Formula & System & Theory & Remark & Result \\
\hline
4-layer GaS stack in AbbA BccB CaaC BccB stacking order & stacking notation starts at the bottom, capitals mark anions & optB86b-vdW & not checked against measurements; this method probably binds layers somewhat too strongly & binding energy per interface between layers 19.26 meV Å⁻² \\
bilayer of α-In2Se3-type In2Te3 (fourfold side down) sliding from AbBcA BcCaB to AbBcA CaAbC stacking & stacking notation starts at the bottom, capitals mark anions & LDA & not checked against measurements; rough, as the gap is nearly or fully closed; a layer's own planes slip at some shifts, so it may keep its form only by symmetry; the LDA lacks long-range dispersion & interlayer binding energy (in AbBcA BcCaB stacking) 13.72 meV/Å² \\